Q: What does r2SCAN meta-GGA give for tetragonal YOCl?
A: The density is 4.59 g/cm³, the energy above competing phases is 17 meV/atom and the cohesive energy is 6.18 eV/atom.

Task: estimate the GGA-PBEsol result for tetragonal Ir$_{2}$ThSi$_{2}$ [#139].
Answer: net moment 0.00 μB per atom

Q: What does HSE06 hybrid DFT give for tetragonal ordered CuI$_{0.5}$Cl$_{0.5}$ [#129]?
A: The computed least direct gap is 2.57 eV.

Task: estimate the GGA-PBEsol result for hexagonal PdLaAs [#194].
Answer: net moment 0.00 μB per atom

Q: What does r2SCAN meta-GGA give for Ge: germanium with 1 O, 2 P and 1 H added, and 2 Ge removed, in charge state +1, structure 9363b9?
A: The energy from the start is 0.23 eV.

Q: What does GGA-PBEsol give for −1.75%-strained Si(111) with a mixed 2:1 H/I termination?
A: The grafting energy is -0.270 eV per site.

Task: estimate the VASP (PBEsol with hybrid band edges) result for WSe$_{2}$ with 10^20.55 tantalum dopant atoms per cubic centimetre, synthesized at 1100 °C with the anion share set to 0.7 (remark: an upper limit).
Answer: log10 of the compensating charge per cm³ 12

Q: What does r2SCAN meta-GGA give for tetragonal NpNSe [#129]?
A: The net moment is 0.00 μB per atom.

Q: What does the study of a defect (r2SCAN+rVV10, against HSE06's band edges) give for the hydrogen interstitial in tetragonal PdCs$_{2}$Br$_{4}$ [#123]?
A: The defect's formation energy in mid-gap, under the growth that favours it is 1.58 eV.

Task: estimate the HSE (33% exact exchange) with PBEsol spin-orbit shift result for a crystal of GaAs with beryllium doping of 10^19.2 per cm³, thermally annealed at 400 °C following 900 °C growth at anion share 0.7 under hydrogen at 10^−1 bar.
Answer: acceptor level 0.0205 eV

Q: What does HSE06+D3 give for monoclinic Cu$_{2}$Tl$_{2}$GeS$_{4}$ [#5]?
A: The energy of formation is -0.39 eV per atom.

Task: estimate the r2SCAN meta-GGA result for CaBe2N2 [I4/mcm].
Answer: net moment 0.00 μB per atom

Task: estimate the r2SCAN meta-GGA result for cubic AlBa$_{2}$SbO$_{6}$ [#225].
Answer: binding energy of a hydrogen-like donor 17.32 meV, orbital radius of a hydrogen-like donor 25.0 Å and static permittivity that screens a point charge 16.5

Q: What does r2SCAN meta-GGA give for rhombohedral Rh$_{3}$Ca [#166]?
A: The volume is 17.2 Å³ per atom.

Task: estimate the r2SCAN meta-GGA result for tetragonal Hg$_{3}$Y$_{2}$Gd [#123] (remark: the magnetic order is undecided).
Answer: largest atomic moment 7.35 μB, magnetisation 0.59 T, size of the spin polarisation at Fermi level 29 % and lead of parallel spins over the best other order 2 meV per magnetic atom

Task: estimate the r2SCAN Berry phase and orbital centroids result for hexagonal boron nitride with substitutional carbon at B(0,0), B(1,0), B(1,1), N(0,-1), N(0,0) and N(1,1), oxygen at N(2,1) and beryllium at B(1,-1) under an applied strain of (+1%, 0%).
Answer: Stark dipole 3.71 D